Formula & Symmetry & System & Theory & Remark & Result & experiment \\
\hline
SnSi7C2 & Cm & - & r²SCAN & - & cell length a 11.99 angstrom; b 3.625 angstrom; c lattice constant 8.907 angstrom & - \\
Al$_{2}$Ga$_{3}$P$_{3}$Sb$_{2}$ & R3m & - & r²SCAN & - & cell length a 4.056 angstrom; c lattice constant 49.85 angstrom & - \\
Y3CuZn2 & P4/mmm & - & r²SCAN & - & cell length a 3.518 angstrom; c lattice constant 10.67 angstrom; calculated density 5.797 g cm⁻³; average distance from each atom to its closest neighbor 3.041 angstrom; shortest interatomic contact 3.021 angstrom & - \\
AlCo$_{2}$Si$_{2}$ & P-3m1 & Li substitutional on Al (Li$_\text{Al}$), 11.1% Li doping & r²SCAN & - & cell length a 3.888 angstrom; c lattice constant 4.582 angstrom; average of the 6 shortest interatomic distances from the doping site 2.368 angstrom; per-atom volume change ΔV/V$_{0}$ -0.318 % & - \\
As$_{2}$In$_{7}$P$_{2}$Sb$_{3}$ & I-4m2 & - & r²SCAN & - & cell length a 4.415 angstrom; c lattice constant 43.71 angstrom & - \\
Au$_{13}$In$_{3}$ & P-6m2 & - & r²SCAN & - & cell length a 5.914 angstrom; c lattice constant 9.606 angstrom & - \\
O$_{8}$TiV$_{3}$ & P1 & Al substitutional on vanadium (Al$_\text{V}$) (site 1 of 3), 1 of 9 replaced & r²SCAN & - & cell length a 3.657 angstrom; b 6.286 angstrom; c lattice constant 6.462 angstrom; average of the 6 shortest interatomic distances from the doping site 1.908 angstrom; per-atom volume change ΔV/V$_{0}$ -0.690 % & - \\
BeHgS$_{2}$ & P-4m2 & Al substitutional on Be (Al$_\text{Be}$), 1 of 8 replaced & r²SCAN & - & cell length a 3.708 angstrom; c lattice constant 5.814 angstrom; average of the 4 shortest interatomic distances from the doping site 2.282 angstrom; per-atom volume change ΔV/V$_{0}$ 2.549 % & - \\
CaNi4O8 & R-3m & Sn substituting for Ni (site 1 of 2), 1 in 8 & GGA-PBEsol & - & cell length a 5.781 angstrom; c lattice constant 16.50 angstrom; average of the 6 shortest interatomic distances from the doping site 2.047 angstrom; per-atom volume change ΔV/V$_{0}$ 3.888 % & - \\
hexagonal OZr & - & K substitutional on Zr (K$_\text{Zr}$) (6-fold site), 1 of 18 replaced & r²SCAN & - & cell length a 5.345 angstrom; c lattice constant 3.173 angstrom; average of the 6 shortest interatomic distances from the doping site 2.414 angstrom; per-atom volume change ΔV/V$_{0}$ 1.677 % & - \\
Nb4AlC3 & P63/mmc & Li substituting for Al, 12.5% Li & r²SCAN & - & cell length a 3.142 angstrom; c lattice constant 24.30 angstrom; average of the 12 shortest interatomic distances from the doping site 3.029 angstrom; per-atom volume change ΔV/V$_{0}$ 0.074 % & - \\
CCdN$_{2}$ & R-3m & vanadium substitutional on Cd, 25% V doping & HSE & - & cell length a 3.498 angstrom; c lattice constant 14.41 angstrom; average of the 6 shortest interatomic distances from the doping site 2.243 angstrom; per-atom volume change ΔV/V$_{0}$ -4.480 % & - \\
rhombohedral Ge$_{4}$Sb$_{2}$Te$_{7}$ & - & - & r2SCAN+rVV10 & - & cell length a 4.230 angstrom; c lattice constant 72.49 angstrom & a = 4.207, c = 72.79 Å (trigonal) \\
Cu$_{3}$FeO$_{6}$ & Cmmm & N substitutional on O (N$_\text{O}$) (4-fold site), 1 of 18 replaced & r²SCAN & not the ground state; doubtful & cell length a 7.202 angstrom; b 9.598 angstrom; c lattice constant 2.871 angstrom; average of the 2 shortest interatomic distances from the doping site 1.915 angstrom; per-atom volume change ΔV/V$_{0}$ -0.594 % & - \\
Al$_{3}$As$_{4}$In & P3m1 & Si substitutional on In (Si$_\text{In}$), 1 of 4 replaced & r²SCAN & - & cell length a 4.057 angstrom; c lattice constant 13.37 angstrom; average of the 4 shortest interatomic distances from the doping site 2.421 angstrom; per-atom volume change ΔV/V$_{0}$ -1.464 % & - \\
hcp Co & P63/mmc & Hf substituting for Co, 1 in 36 & r²SCAN & - & cell length a 2.491 angstrom; c lattice constant 4.060 angstrom; average of the 12 shortest interatomic distances from the doping site 2.595 angstrom; per-atom volume change ΔV/V$_{0}$ 3.095 % & - \\
Mo$_{2}$SSe$_{7}$TiW & P1 & pair arrangement: intermediate & r2SCAN+D3(BJ) & - & cell length a 6.627 angstrom; b 6.659 angstrom; c lattice constant 13.23 angstrom; shortest S–S distance 3.890 angstrom & - \\
CaMg8Pd4 & C2/m & Cu substituting for Pd, 1 in 8 & r²SCAN & - & cell length a 10.89 angstrom; b 9.417 angstrom; c lattice constant 5.612 angstrom; average of the 10 shortest interatomic distances from the doping site 2.802 angstrom; per-atom volume change ΔV/V$_{0}$ -0.238 % & - \\
C$_{5}$MoTa$_{2}$Zr$_{2}$ & Imm2 & Se substitutional on C (Se$_\text{C}$) (site 2 of 5), 1 of 15 replaced & r²SCAN & - & cell length a 3.236 angstrom; b 4.622 angstrom; c lattice constant 16.24 angstrom; average of the 6 shortest interatomic distances from the doping site 2.574 angstrom; per-atom volume change ΔV/V$_{0}$ 4.408 % & - \\
CuO$_{3}$Si & Pmma & Li substitutional on Si (Li$_\text{Si}$), 12.5% Li doping & r2SCAN+D3(BJ) & not the ground state & cell length a 8.261 angstrom; b 2.831 angstrom; c lattice constant 4.619 angstrom; average of the 4 shortest interatomic distances from the doping site 1.899 angstrom; per-atom volume change ΔV/V$_{0}$ -3.915 % & - \\
La6In2CO & Fm-3m & Zn substituting for In, 1 in 8 & r²SCAN & - & cell length a 10.33 angstrom; average of the 12 shortest interatomic distances from the doping site 3.629 angstrom; per-atom volume change ΔV/V$_{0}$ -0.397 % & - \\
N$_{3}$SiTi$_{4}$ & P6$_{3}$/mmc & Sn substitutional on Si (Sn$_\text{Si}$), 16.7% Sn doping & r²SCAN & - & cell length a 3.003 angstrom; c lattice constant 22.72 angstrom; average of the 12 shortest interatomic distances from the doping site 2.891 angstrom; per-atom volume change ΔV/V$_{0}$ 1.425 % & - \\
AgLa$_{2}$Rh$_{4}$Sb$_{3}$ & P-4m2 & Y substitutional on La (Y$_\text{La}$), 1 of 8 replaced & r²SCAN & - & cell length a 4.377 angstrom; c lattice constant 11.03 angstrom; average of the 16 shortest interatomic distances from the doping site 3.411 angstrom; per-atom volume change ΔV/V$_{0}$ -0.641 % & - \\
sphalerite TeZn & - & Cd substitutional on Zn (Cd$_\text{Zn}$), 3.7% Cd doping & HSE & - & cell length a 6.162 angstrom; average of the 4 shortest interatomic distances from the doping site 2.794 angstrom; per-atom volume change ΔV/V$_{0}$ 0.819 % & - \\